* tetragonal LaCd3MgSr3 (I4/mmm, tetragonal): DFT (r2SCAN) volume per atom 32.8 A^3/atom
* triclinic ordered OsSbTe0.5S0.5 (P-1, triclinic): PET-MAD-S 1.6 (machine-learned potential) volume per atom 20.8 A^3/atom
* monoclinic Bi3Co2MnS6 (C2/m, monoclinic): DFT (PBEsol) volume per atom 19.6 A^3/atom
* tetragonal Nb3O2N (P4/mmm, tetragonal): SOGGA volume per atom 12.2 A^3/atom